First-principles data

Within SCAN, Cu4Al2InBS8 [C2] (+0.5% biaxial strain in the (001) plane) is found to have a harmonic mean of the directional hole effective masses of 0.919 m0. CS2 [Pbcn] (at 2 GPa) was studied in EV93 (remark: doubtful), where its harmonic mean of the directional hole effective masses equals 0.959 m0. C24H14N2O2Se2 [P21/c] was studied in revTPSS (remark: doubtful), where its harmonic mean of the directional hole effective masses equals 4.356 m0. Within DFT-PBEsol, NaBaTiBiO6 [F-43m] (remark: doubtful) is found to have a harmonic mean of the directional hole effective masses of 1.297 m0. SnSi4C5 [Cm] was studied in GFN1-xTB (tight binding) (remark: doubtful), where its harmonic mean of the directional hole effective masses equals 0.936 m0. B8 barium oxide (-3% (10-10) biaxial strain, out-of-plane dimension fixed) was studied in hybrid DFT (HSE06) (remark: doubtful: two programs disagree under PBEsol), where its harmonic mean of the directional hole effective masses equals 0.866 m0. Within GLLB-SC, CFN [Imm2] (remark: doubtful) is found to have a harmonic mean of the directional hole effective masses of 5.611 m0. C2H12B2N2 [P21/c] was studied in DFT (r2SCAN), where its harmonic mean of the directional hole effective masses equals 1.938 m0. CdMnS2 [Cm] was studied in DFT (r2SCAN) (remark: doubtful), where its harmonic mean of the directional hole effective masses equals 0.632 m0. RbHg2ScTe4 [I222] was studied in rSCAN, where its harmonic mean of the directional hole effective masses equals 1.660 m0. Within DFT (LDA), Cs2K3AuO2Te [P-4m2] (on the lattice of K3Rb2AuO2Te) (remark: doubtful) is found to have a harmonic mean of the directional hole effective masses of 1.176 m0. Bi2S2Se [Pnnm] was studied in hybrid DFT (HSE06), where its harmonic mean of the directional hole effective masses equals 0.220 m0. Within rev-vdW-DF2, InSbSSe2 [P3m1] (uniaxial strain ε = -1% along [11-20]) is found to have a harmonic mean of the directional hole effective masses of 0.433 m0, a median energy of optical transitions of 2.871 eV, an E_strained − E_unstrained of 0.479 meV/atom and a σ (uniaxial, tension positive) of -0.574 GPa. C6H8Cl4Hg2N2 [P-1] was studied in optB88-vdW, where its harmonic mean of the directional hole effective masses equals 1.366 m0. Within DFT (LDA), PbHOBr [P63mc] is found to have a harmonic mean of the directional hole effective masses of 1.724 m0. CdTeO4 [Pmn21] was studied in DFT (r2SCAN) (remark: doubtful), where its harmonic mean of the directional hole effective masses equals 2.114 m0. Within rev-vdW-DF2, Li4NI [P4/nmm] is found to have a harmonic mean of the directional hole effective masses of 1.041 m0. Within DFT-PBEsol, Al2TeO6 [P-31m] (+1.5% equibiaxial strain in (11-20)) is found to have a harmonic mean of the directional hole effective masses of 0.803 m0, an E_strained − E_unstrained of 5.715 meV/atom and an average in-plane normal stress (+ tensile, − compressive) of 6.668 GPa. Within hybrid DFT (HSE06), Sn2MnTe2F2 [P-4m2] is found to have a harmonic mean of the directional hole effective masses of 0.424 m0 and a largest on-site spin moment of 4.558 Bohr magnetons. Within r2SCAN+D3(BJ), InGa3Se4 [R3m] is found to have a harmonic mean of the directional hole effective masses of 0.276 m0. BaLu2O4 [Fd-3m] was studied in DFT-PBEsol, where its harmonic mean of the directional hole effective masses equals 1.372 m0. Within DFT-PBEsol, SrB2PtO6 [R-3] (-1.2% equibiaxial strain in (0001)) is found to have a harmonic mean of the directional hole effective masses of 2.138 m0, an E_strained − E_unstrained of 2.390 meV/atom and an average in-plane normal stress (+ tensile, − compressive) of -2.605 GPa. RbMgAs [P4/nmm] (in the unit cell of RbMgSb) was studied in DFT (LDA) (remark: doubtful), where its harmonic mean of the directional hole effective masses equals 0.591 m0. Within rev-vdW-DF2, PbH3Br [Cmc21] (at a pressure of 5 GPa) is found to have a harmonic mean of the directional hole effective masses of 0.728 m0. Within DFT-PBEsol, HgIn2PbI3Cl [P1] (P1 order with 40% unlike pairs) is found to have a harmonic mean of the directional hole effective masses of 0.479 m0 and a total energy minus that of the Cm configuration in which 42% of pairs are unlike of 9.292 meV/atom. CsTlCu2I4 [I222] was studied in DFT-PBEsol, where its harmonic mean of the directional hole effective masses equals 5.683 m0. Within MGGAC, C10H12O8 [P-1] (at a pressure of 3 GPa) is found to have a harmonic mean of the directional hole effective masses of 3.945 m0. SiH2Br2 [C2/c] was studied in PBEsol+D3(BJ) (remark: doubtful: it relaxed to a cell whose proportions differ from the given one's by over 8%), where its harmonic mean of the directional hole effective masses equals 1.610 m0. BaHfSe3 [I4/mcm] was studied in DFT-PBEsol (remark: doubtful), where its harmonic mean of the directional hole effective masses equals 0.257 m0. MgTl2CdF6 [P4/mmm] (at 12 GPa) was studied in DFT (LDA), where its harmonic mean of the directional hole effective masses equals 0.816 m0. Within revTPSS, ZrSi3C4 [Amm2] is found to have a harmonic mean of the directional hole effective masses of 1.276 m0. Sr4SSe3 [P4/mmm] was studied in r2SCAN-L, where its harmonic mean of the directional hole effective masses equals 0.518 m0.